[r²SCAN] Sc4RhCu2In [R-3m]: formation energy = -0.54 eV/atom
[LAK] Sc3Ni2Hg [No. 123] (remark: doubtful: it includes the strain energy of another functional's geometry): formation energy = -0.30 eV/atom
[MACE-MPA-0 (machine-learned potential)] NbCoCu4 [No. 216]: formation energy = 0.10 eV/atom
[vdW-DF-cx] MgY2SiSe6 [No. 148] (remark: doubtful: it includes the strain energy of another functional's geometry): formation energy = -1.26 eV/atom